Computed values

Mg2ZrTiN4 in P2/m; r2SCAN; hole mass (harmonic mean over directions) 0.462 m_e
Ir2PbB2 in I4/mmm; PET-OMAD-S (machine-learned potential) (remark: without LO-TO splitting); highest zone-center phonon frequency 671 cm⁻¹
AsS2 in P63/mmc; vdW-DF3-opt2; formation energy 0.14 eV per atom
Ag3Cu4 in I4/mmm, -3% biaxial strain in the (001) plane; r2SCAN; volume 13.9 Å³ per atom